crystal; case; functional; remark; change in transition-state energy from the clean surface, with both energies relative to the gas [eV]
reaction Mo((CH3)3CN)2(N(CH3)2)2* → Mo((CH3)3CN)(N(CH3)2)2* + (CH3)3CN* on Mo(110) precovered with 3.4 N(CH3)2 per nm²; supercell area of 1.75 nm²; RPBE//rev-vdW-DF2; it binds differently on the clean surface; 6.88